Simulation summary

Calculations on w-ZnO:Co with Co at 4.17% of cation sites (zero pressure, one Zn46Co2O48 SQS) with HSE06 (remark: this method missed its lab check) yield a calculated band gap (counting any defect levels) of 2.03 eV.
With r2SCAN+rVV10, we obtain for polar orthorhombic (Pca21) ZrO2 with In on 6.25% of the cation sites and compensating vacancies on 1.56% of the O sites (in-plane lattice fixed to the polar phase's (111) plane at +2% biaxial strain, most stable orientation of this phase, one Zr30In2O63 special quasirandom structure) (remark: not checked against measurements) a calculated band gap (counting any defect levels) of 3.90 eV.
With LDA, we obtain for tetragonal (P42/nmc) Hf0.75Zr0.25O2 with Ge on 6.25% of the cation sites (stress-free, one quasi-random Hf23Zr7Ge2O64 cell) (remark: not checked against measurements) a calculated band gap (counting any defect levels) of 4.27 eV.
With HSE06 on r2SCAN+rVV10 geometries, we obtain for polar orthorhombic (Pca21) Hf0.5Zr0.5O2 with Be on 3.12% of the cation sites and compensating vacancies on 1.56% of the O sites (clamped to the polar phase's (111) plane at +2% biaxial strain, in its own lowest orientation, one quasi-random Zr16Hf15BeO63 cell) (remark: not checked against measurements) a calculated band gap (counting any defect levels) of 5.45 eV.
Calculations on polar orthorhombic (Pca21) ZrO2 with Ca on 6.25% of the cation sites and compensating vacancies on 3.12% of the O sites ((111) film at 0% biaxial strain, one quasi-random Zr30Ca2O62 cell, lowest unconstrained path found for polarization reversal in 32 formula units) with HSE06 on r2SCAN+rVV10 geometries (remark: the polar phase is strongly distorted) yield a calculated band gap (at the transition state) of 4.88 eV.
Calculations on antipolar orthorhombic Pbca ZrO2 (pinned to the (101) surface mesh of the polar phase at +2% biaxial strain, own lowest-energy film orientation) with r²SCAN (remark: not checked against measurements) yield a calculated band gap of 4.21 eV.
With HSE06 on r2SCAN+rVV10 geometries, we obtain for AlN with dual cation substitution by Be (8.33%) and Si (8.33%) in the layered-hexagonal (h-BN-type) phase, layers held planar (zero pressure, one Al40Be4Si4N48 SQS) (remark: this method missed its lab check) a calculated band gap (counting any defect levels) of 4.46 eV.
With PBEsol, we obtain for tetragonal (P42/nmc) Hf0.5Zr0.5O2 co-doped with 9.38 at.% La and 9.38 at.% P (cation basis) (zero pressure, one Hf13Zr13La3P3O64 SQS) (remark: not checked against measurements; the tetragonal cell is distorted, and is tetragonal only on average) a calculated band gap (counting any defect levels) of 3.78 eV.
With HSE06 on r2SCAN+rVV10 geometries, we obtain for polar o-ZrO2 co-doped on the cation sublattice with Sr (6.25%) and W (6.25%) (zero stress, single Zr28Sr2W2O64 SQS, lowest-energy unconstrained switching path found, 32 f.u. reversed) a calculated band gap (at the transition state) of 4.10 eV.
Calculations on tetragonal-phase Hf0.5Zr0.5O2 (P42/nmc) with substitutional carbon on 3.12% of the anion sublattice and 3.12% of oxygen sites left empty as compensating vacancies (zero pressure, one Hf16Zr16C2O60 SQS) with HSE06 on r2SCAN+rVV10 geometries (remark: not checked against measurements) yield a calculated band gap (counting any defect levels) of 3.95 eV.
Calculations on wurtzite GaN with 37.5% Mg and 12.5% Mo on the cation sublattice (zero pressure, one Ga24Mg18Mo6N48 SQS) with r²SCAN (remark: the same calculation in HSE06 missed its lab check) yield a calculated band gap (counting any defect levels) of 0.07 eV.
Calculations on an anti-aligned MgCl2-on-HfS2 bilayer in the AbC AcB registry (stacking sequence read from the bottom up, capital letters denote anions, lattice-matched by strain) with r2SCAN+rVV10 (remark: not checked against measurements) yield a calculated band gap of 1.60 eV.